Formula  Case  Method  Remark  Arrhenius activation energy of the reaction from the adsorbed state (250 °C) [eV]  Log10 of the rate constant of the reaction from the adsorbed state in s⁻¹ (250 °C)  Log10 of the reverse rate constant in s⁻¹ (250 °C)  Log10 of the reaction probability per collision (250 °C)
non-crystalline HfO2 with 6.7 surface OH groups per square nanometer  reaction O-H* + SiMe3(NMe2) → O-SiMe3* + HNMe2 (SiMe3(NMe2) = (dimethylamino)trimethylsilane), 1.19 nm² surface unit cell, gas-phase pressure of 10 Pa  transition-state theory on ωB97M-V//r2SCAN+rVV10  r2SCAN+rVV10 missed its lab check on sticking probabilities; one patch of a glass that a learned potential made  1.00  2.2  2.9  -5.8